DFT results

Formula; Space group; System; Method; Remark; Ionization energy [eV]
Ga2AsBi; R3m; (11-20) surface, 10.5 Å film; LDA; -; 4.55
monoclinic CdNiCl4 (cadmium nickel chloride); C2/m, no. 12; two-dimensional structure, layer count 2; r²SCAN+rVV10; -; 7.76
MoSTe; -; two-dimensional structure; LDA; doubtful; 6.13
w-boron nitride(10-10) surface; -; 4.4 Å thick; HSE06; -; 6.52
Rb2Se3; Cmc21; (110) surface, 6.2 Å film; PBE+D3; -; 3.63
trigonal PbSn2SSe2(10-10) surface; P-3m1, no. 164; 14.5 Å thick; PBEsol; -; 4.51
rhombohedral Ga2TeSe; R3m, no. 160; two-dimensional structure, layer count 2; PBE+D3(BJ); doubtful; 4.84
rhombohedral MgZnTe2 (magnesium zinc telluride); R3m, no. 160; (11-20) slab, 6.6 Å thick; PBEsol+D3; -; 5.40